Computed values

spinel CdIn$_2$S$_4$ by the study of doping limits (r²SCAN+rVV10, against HSE06's band edges) -> n-type Fermi-level limit below E$_C$ -0.37 eV, VBM-referenced Fermi energy at the hole-doping limit 1.08 eV
Ca$_5$Ga$_2$As$_6$ in Pbam by the study of doping limits (r²SCAN+rVV10, against HSE06's band edges) -> n-type Fermi-level limit below E$_C$ -0.36 eV, VBM-referenced Fermi energy at the hole-doping limit -0.68 eV